[r2SCAN with half a core hole] a-InGaZnO (In:Ga:Zn = 1:3:6), O atom (neighbours Zn at 1.89 Å (which has 3 O), Zn at 1.99 Å (5 O), Zn at 2.00 Å (4 O), In at 2.23 Å (5 O)), pristine structure from quench run 5, 1 eV line broadening, absolute energy scale set by the measured peak of ZnO (remark: not checked against measurements; a learned potential made the glass): peak cross-section of the O K-edge absorption (1st of 3 peaks) = 0.73 Mb, peak cross-section of the O K-edge absorption (2nd of 3 peaks) = 1.00 Mb, peak cross-section of the O K-edge absorption (3rd of 3 peaks) = 1.04 Mb